Computed values

At the PBEsol level, an In dopant on a Sc site in Sc$_{4}$ZrN$_{4}$ [I4/m] (1 in 16) shows a substitution energy of 4.4 eV.

According to r2SCAN+rVV10, a Cd dopant on a Na site in Na$_{2}$AgP [Cmcm] (1 in 16) has a substitution energy of 1.4 eV.

At the PBEsol level, a Be dopant on a Ge site in rhombohedral germanium monotelluride (1 in 16) shows a substitution energy of 0.4 eV.

At the PET-OMat-S (machine-learned potential) level, a Li dopant on a Fe site (next to 8 Fe) in Fe$_{11}$Si$_{5}$ [Pm-3m] (1 in 22) shows a substitution energy of 0.3 eV.